r2SCAN+rVV10//rev-vdW-DF2 gives N-N bond scission in adsorbed N2 to give 2 N* on Mo(110) (remark: not checked against measurements) a reaction energy relative to isolated adsorbed species, without coadsorbate interactions of -2.10 eV. optB88-vdW//rev-vdW-DF2 predicts that the splitting of surface-bound PO into adsorbed oxygen and phosphorus atoms on Ru(10-15) (remark: not checked against measurements) has a reaction energy relative to isolated adsorbed species, without coadsorbate interactions of -0.95 eV.